## low-density amorphous InGaZnO<sub>4</sub> (5.53 g/cm³), Zn atom (bonded to 5 O; 3.96 Å from the defect) at an O vacancy (charge +2; the missing O was bonded to 1 In, 2 Ga and 1 Zn; nearest metals Ga at 2.1 Å, Ga at 2.2 Å, In at 2.5 Å, Zn at 2.8 Å and Ga at 3.7 Å)
DFT (r2SCAN) results
remark: not checked against measurements; a learned potential made the glass; without the cell's charged background, about 0.2 eV higher per unit of positive charge; with the core hole its sign may differ
initial-state Zn 1s core-level binding energy shift relative to the Zn average in the defect-free film: 0.30 eV
initial-state contribution to the Zn 1s binding energy shift, referenced to the same atom with no defect present: 0.24 eV